Calculated properties

crystal  space group  case  method  result
PbSrBa2S4  P2/m, #10  -  MS2  energy of formation -1.86 eV/atom
PdZrGe2  P4/nmm, #129  -  PBEsol  phonon-limited resistivity at 300 K 32.7 μΩ cm
Pt2Co  Immm, #71  -  HSE06  volume 14.5 Å³/atom
GaBiO3  Pcca, #54  under uniaxial strain of -1.2% in the [001] direction  PET-OMAD-S (machine-learned potential)  energy relative to the unstrained cell 0.371 meV/atom; uniaxial stress, positive in tension -0.713 GPa